crystal	system	theory	remark	result
180-degree domain wall lying in (010) in ferroelectric Pca21 HfO2	+2% biaxial strain orthogonal to the polarization axis, tetragonal pattern maintained and polar layers in register	r2SCAN+rVV10	not checked against measurements	computed E_gap (of a single domain, on the supercell's k-mesh) 4.98 eV; computed E_gap (with the walls, on the supercell's k-mesh) 4.94 eV; valence band edge relative to the single-domain value 0.03 eV; conduction band edge energy referenced to the single-domain conduction band edge 0.00 eV
wurtzite Ga0.75Sc0.25N with B on 8.33% of the cation sites	stress-free, one quasi-random Ga32Sc12B4N48 cell, lowest unconstrained path found for polarization reversal in 48 formula units	HSE06 on r2SCAN+rVV10 geometries	-	computed E_gap (at the transition state) 3.41 eV
Hf0.5Zr0.5O2, polar orthorhombic phase (Pca21)	(101) growth plane, +3% biaxial strain, disorder represented by a single quasi-random Hf16Zr16O64 supercell	HSE06 on r2SCAN+rVV10 geometries	not checked against measurements	computed E_gap 5.56 eV
cubic (B1) GaN with 6.25% Be on the cation sublattice and 2.08% compensating vacancies on the N sublattice	fully relaxed, single Ga45Be3N47 SQS	HSE06 on r2SCAN+rVV10 geometries	this method missed its lab check	computed E_gap (counting any defect levels) 2.08 eV
wurtzite ZnO alloyed with Be at 8.33% of the cation sites	(0001) growth plane, -3% biaxial strain, disorder represented by a single quasi-random Zn44Be4O48 supercell	HSE06 on r2SCAN+rVV10 geometries	this method missed its lab check	computed E_gap (counting any defect levels) 2.77 eV
zinc blende Zn0.67Mg0.33O with Sn on 2.08% of the cation sites and compensating vacancies on 2.08% of the cation sites	stress-free, one quasi-random Zn30Mg16SnO48 cell	HSE06 on r2SCAN+rVV10 geometries	this method missed its lab check	computed E_gap (counting any defect levels) 2.56 eV
wurtzite AlN with Ca on 12.5% of the cation sites and compensating vacancies on 4.17% of the N sites	fully relaxed, single Al42Ca6N46 SQS	LDA	the same calculation in HSE06 missed its lab check	computed E_gap (counting any defect levels) 0.65 eV
polar Pca2₁ phase of Hf0.5Zr0.5O2 with 12.5 cat.% Sb and compensating vacancies on 3.12% of O sites	unstressed, one Hf14Zr14Sb4O62 SQS, uniform polarization inversion, polar → tetragonal → reversed polar	HSE06 on r2SCAN+rVV10 geometries	-	computed E_gap (at the transition state) 3.38 eV
bulk BaTiO3 with the polar tetragonal P4mm structure	cell fully optimized at zero pressure	RPBE on r2SCAN+rVV10 geometries	not checked against measurements	computed E_gap 1.91 eV
Yb-substituted GaN in the zinc blende structure, with an Yb cation site fraction of 4.17%	fully relaxed, single Ga46Yb2N48 SQS	PBEsol	the same calculation in HSE06 missed its lab check; 4f levels left out	computed E_gap (counting any defect levels) 1.76 eV
zincblende AlN with 6.25% Zr and 2.08% charge-compensating vacancies on the cation sublattice	fully relaxed, single Al44Zr3N48 SQS	HSE06 on r2SCAN+rVV10 geometries	this method missed its lab check	computed E_gap (counting any defect levels) 2.91 eV
Be-alloyed rock-salt MgO containing 2 Be in place of Mg per 16 formula units	(001) thin film clamped to the VN substrate lattice, modeled by one SQS in space group P1	DD-PBE0 on r2SCAN+rVV10 geometries	not checked against measurements	computed E_gap 8.09 eV
antipolar orthorhombic (Pbca) Hf0.5Zr0.5O2 with Ce on 18.8% of the cation sites	stress-free, one quasi-random Hf13Zr13Ce6O64 cell	r2SCAN	not checked against measurements	computed E_gap (counting any defect levels) 2.31 eV
vacancy-compensated Pbcn-HfO2 containing 3.12 at.% Y and 3.12 at.% Gd on a cation basis with 1.56% of its O sites empty	fully relaxed, single Hf30YGdO63 SQS	HSE06 on r2SCAN+rVV10 geometries	not checked against measurements; 4f levels left out	computed E_gap (counting any defect levels) 4.96 eV
P42/nmc tetragonal ZrO2, Nd on 18.8% of cation sites, compensating O vacancies on 4.69% of O sites	fully relaxed, single Zr26Nd6O61 SQS	HSE06	not checked against measurements; the tetragonal cell is distorted, and is tetragonal only on average; nearer to cubic than to tetragonal; 4f levels left out	computed E_gap (counting any defect levels) 5.33 eV
P42/nmc tetragonal ZrO2, Sc on 12.5% of cation sites, compensating O vacancies on 3.12% of O sites	fully relaxed, single Zr28Sc4O62 SQS	PBEsol	not checked against measurements	computed E_gap (counting any defect levels) 3.88 eV
wurtzite Al0.83Sc0.17N alloyed with La at 4.17% of the cation sites	unstressed, one Al38Sc8La2N48 SQS, uniform polarity inversion across the flat-layer hexagonal state	HSE06 on r2SCAN+rVV10 geometries	-	computed E_gap (at the transition state) 3.33 eV
rutile TiO2 with 4 interstitial H and 1 Ti vacancy in 8 formula units	most stable configuration found, fully relaxed cell, P1 symmetry	DD-PBE0 on r2SCAN+rVV10 geometries	not checked against measurements	computed E_gap 3.74 eV
wurtzite Al0.67Sc0.33N alloyed with La at 8.33% of the cation sites	(0001) growth plane, -1% biaxial strain, disorder represented by a single quasi-random Al28Sc16La4N48 supercell	r2SCAN+rVV10	the same calculation in HSE06 missed its lab check	computed E_gap (counting any defect levels) 3.01 eV
tetragonal P42/nmc ZrO2 with Al and W substituting 6.25% and 3.12% of the cations, respectively	fully relaxed, single Zr29Al2WO64 SQS	r2SCAN	not checked against measurements; the tetragonal cell is distorted, and is tetragonal only on average	computed E_gap (counting any defect levels) 3.40 eV
Si-doped wurtzite Al0.75Sc0.25N with Si on 6.25% of cation sites and charge-compensating vacancies on 2.08% of cation sites	(0001) growth plane, 0% biaxial strain, disorder represented by a single quasi-random Al32Sc12Si3N48 supercell	HSE06 on r2SCAN+rVV10 geometries	this method missed its lab check	computed E_gap (counting any defect levels) 4.00 eV
Si-substituted Pca2₁ ZrO2, 6.25% of cation sites	epitaxially strained to the (111) plane of the polar phase at +1% biaxial strain, in its own lowest-energy orientation, single Zr30Si2O64 SQS	r2SCAN+rVV10	not checked against measurements; the best-oriented polar phase is strongly distorted	computed E_gap (counting any defect levels) 4.29 eV
rock salt AlN with Y on 33.3% of the cation sites	stress-free, one quasi-random Al32Y16N48 cell	HSE06 on r2SCAN+rVV10 geometries	this method missed its lab check	computed E_gap (counting any defect levels) 2.90 eV
polar Pca2₁ phase of HfO2 with 3.12 cat.% Ba and compensating vacancies on 1.56% of O sites	epitaxially strained to the (111) plane of the polar phase at -1% biaxial strain, in its own lowest-energy orientation, single Hf31BaO63 SQS	r2SCAN+rVV10	not checked against measurements	computed E_gap (counting any defect levels) 4.48 eV